compound  space group  theory  energy of formation [eV/atom]
AlB2GaSb4  Pmm2, no. 25  rev-vdW-DF2  0.6